DFT results

TiZn2Ge (P4/mmm) was studied in DFT (LDA), where its enthalpy of formation equals -0.36 eV/atom. Within DFT-PBEsol, epsilon-Cu3Sn (Pmmn) (+1.6% biaxial strain in the (001) plane, other dimensions held) is found to have a D(E) averaged from about 0.2 eV below to about 0.2 eV above EF of 0.271 states/eV per atom, a strain energy of 6.174 meV/atom and an average in-plane stress (tensile positive) of 4.332 GPa.